| compound | symmetry | method | polycrystalline transverse sound velocity [km/s] | θD^el [K] |
|---|---|---|---|---|
| Sc4IrCuAuIn | P2/m | SevenNet-l3i5 (machine-learned potential) | 1.570 | 196.4 |
| Ga5P3Sb2 | Imm2 | PBEsol | 2.930 | 339.6 |
| Cd3Zn3S2Te3Se | Pm | Stillinger-Weber (force field) | 2.261 | 251.2 |
| Al3GaS4Se2 | Cm | PET-OMat-S (machine-learned potential) | 2.724 | 304.7 |
| Mn2AlGaGe2 | Imma | PET-OMat-S (machine-learned potential) | 2.903 | 391.0 |
| Ba2Sr3CaO6 | C2 | MACE-MPA-0 (machine-learned potential) | 3.041 | 380.6 |
| Ba2AuCu | Amm2 | PBEsol | 1.335 | 140.7 |
| Ca2Y4AlGaO2 | I4/mmm | SevenNet-0 (machine-learned potential) | 2.925 | 351.7 |